Computed values

According to r2SCAN+rVV10, Ni_Pt in Ir2Pt (space group #139) (1 in 9) has a near-Fermi-level density of states (DOS, window half-width ≈ 0.4 eV) of 1.102 states/eV per atom, a spin polarization near the Fermi level of 0.56 % and a largest atomic spin magnetic moment of 0.935 μB.

At the r²SCAN level, the (100) surface of CaCu2Al2 (space group I4/mmm) (8.3 Å film) shows an average nearest-neighbor distance ⟨dNN⟩ of 2.544 Å, a slab thickness d between the centres of the outermost atoms of 7.208 Å and a smallest interatomic separation of 2.391 Å.

At the PET-MAD-S 1.6 (machine-learned potential) level, Cl_S (site 2 of 3) in TaSnS3Se (space group #156) (1 in 12) (remark: doubtful: it includes the strain energy of another functional's geometry) shows a substitution energy of -0.3 eV.

According to BEEF-vdW, neutral v_Zn in YZnGa5 (space group #123) (28-atom cell) has a near-Fermi-level density of states (DOS, window half-width ≈ 0.4 eV) of 0.354 states/eV per atom.